Calculated properties

Crystal; Space group; System; Theory; Result; measured
CoCu2Be2; No. 139; -; phonons alone in PBEsol, at 300 K; 300 K mean free path of conduction electrons 22.7 nm; -
Tl2Ga2Te3; No. 166; -; PBEsol; "mass density 6.93 g/cm3; DOS at the Fermi level 0.17 per eV per atom"; -
Zn2Al3Sb3Se2; C2; -; HSE06; E_form -0.49 eV/atom; -
NaLiTe2; Pmma; -; r²SCAN+rVV10; net magnetic moment μ 0.00 Bohr magnetons per atom; -
NaMnSb; No. 129; -; r²SCANh; "band gap calculated with the r2SCANh hybrid functional 1.42 eV; offset of the lowest direct bandgap above the fundamental bandgap with the r2SCANh hybrid functional 0.43 eV"; -
rock-salt ytterbium monoarsenide; -; -; r²SCAN+rVV10; "mass density 8.68 g/cm3; energy above the convex hull of competing phases -52 meV atom⁻¹; cohesion energy 4.08 eV/atom; DOS at the Fermi level 2.27 per eV per atom"; density 8520 kg/m³ (NaCl structure, single crystal, X-ray lattice constants)
K2GeTeO6; No. 163; -; a learned potential, on a structure that the potential relaxed and DFT didn't; "V_MLIP (MLIP-relaxed geometry, not DFT-relaxed) 14.72 A^3/atom; MLIP formation energy (MLIP-relaxed structure, no DFT relaxation) -1.624 eV/atom; ML-potential decomposition energy (negative if stable, structure relaxed by the potential and not by DFT) 133 meV atom⁻¹"; -
thallous tungstate (Tl2WO4); No. 164; -; r²SCAN, averaged at 300 K; average hole effective mass 2.35 mₑ; -
KNa2BP2; C2/m; -; DD-RSH-CAM; calculated energy by which the lowest direct gap exceeds the band gap with the DD-RSH-CAM functional 0.26 eV; -
Ni3H4; Pm-3m; -; r²SCAN; "dω/dP of the highest-frequency Γ-point mode 9.59 cm⁻¹ per GPa; Gruneisen parameter of the highest-frequency Gamma-point phonon 1.81; smallest zone-centre mode Grüneisen parameter γi (ω > 50 cm⁻¹) 0.23; bulk modulus K under hydrostatic loading 187 GPa; maximum phonon frequency ω_max at the Gamma point (no NAC) 990 1/cm"; -
Ca5Pb3; No. 193; -; r²SCAN+rVV10; E_form -0.68 eV/atom; -
lanthanum(III) hydride (LaH3); No. 185; temperature: 300, bands: hse06, carriers: holes, doping: 19; AMSET without the carriers' screening of phonons (r²SCAN's bands fitted to HSE06's, with spin-orbit coupling); "μp at 300 K from AMSET 959 cm²/(V s); hole drift mobility along the second-best axis at T = 300 K from AMSET 790 cm²/(V s); ratio of POP to total scattering rate for holes in the pristine crystal at T = 300 K 94 %; intrinsic hole–polar-phonon scattering rate at 300 K 4.0 per ps; μh (p = 10¹⁹ cm⁻³, 300 K, AMSET) 212 cm²/(V s); σ (p = 10¹⁹ cm⁻³, 300 K, AMSET) 339 S/cm"; -